{"formula": "CaMgAu5 intermetallic", "sg": "I-4m2", "xc": "DFT (r2SCAN)", "quadrupole coupling size (Mg) [MHz]": 5.77, "highest NQR line (Mg) [MHz]": 1.73}